Calculated properties

Hf6NiAlSb (space group #190) by DFT (r2SCAN) => E_f -0.45 eV per atom
Zr2Ta2GaB6 (space group #65) by DFT (r2SCAN) => E_f -0.76 eV per atom
MnTi3N4 (space group #166) by DFT (r2SCAN) => E_f -1.58 eV per atom
HfTi3O (space group #221) by DFT (PBEsol) => E_f -1.13 eV per atom
strontium hexagallate magnetoplumbite by DFT (r2SCAN) => E_f -2.17 eV per atom
Ti3WC (space group #221) by DFT (r2SCAN) => E_f -0.25 eV per atom
Hf5Zr4 (space group #193) by DFT (r2SCAN) => E_f 0.01 eV per atom
CrB-type YSi (space group Cmcm) by DFT (r2SCAN) => E_f -0.90 eV per atom [expt.: formation enthalpy -135 kJ/mol (298 K)]